First-principles data

HSE06-D3(BJ) on r²SCAN+rVV10 geometries predicts that a parallel bilayer of MoSe2 midway between AbA BcB and AbA CaC stacking (under a vertical pressure of 2 GPa, sites lettered from the bottom, anions in capitals) (remark: not checked against measurements; sensitive to the layer spacing, which this method didn't relax) has a generalized stacking fault energy (enthalpy) relative to AbA BcB of 43.00 meV per unit cell. HSE06-D3(BJ) on r²SCAN+rVV10 geometries predicts that a parallel bilayer of H-MoTe2 midway between AbA BcB and AbA CaC stacking (layers pressed together at 1 GPa, registry given from bottom to top, anions as capital letters) (remark: not checked against measurements; sensitive to the layer spacing, which this method didn't relax) has a generalized stacking fault energy (enthalpy) relative to AbA BcB of 52.99 meV per unit cell. optB86b-vdW gives a parallel bilayer of WSe2 midway between AbA BcB and AbA CaC stacking (under a vertical pressure of 8 GPa, sites lettered from the bottom, anions in capitals) (remark: not checked against measurements; sensitive to the choice of valence shells) a generalized stacking fault energy (enthalpy) relative to AbA BcB of 64.83 meV per unit cell and a d_int (distance between the layers' facing atomic planes) of 2.776 Å. rev-vdW-DF2 predicts that a MoS2 bilayer in the fully eclipsed AA configuration (AbA AbA) (layers pressed together at 8 GPa, registry given from bottom to top, anions as capital letters) (remark: not checked against measurements; sensitive to the choice of valence shells) has a generalized stacking fault energy (enthalpy) relative to AbA BcB of 325.35 meV per unit cell and a d_int (distance between the layers' facing atomic planes) of 3.118 Å. optB86b-vdW predicts that an R-type WS2 homobilayer midway between the AbA BcB and AbA CaC registries (layers pressed together at 2 GPa, registry given from bottom to top, anions as capital letters) (remark: not checked against measurements; sensitive to the choice of valence shells) has a generalized stacking fault energy (enthalpy) relative to AbA BcB of 26.12 meV per unit cell and a d_int (distance between the layers' facing atomic planes) of 2.969 Å.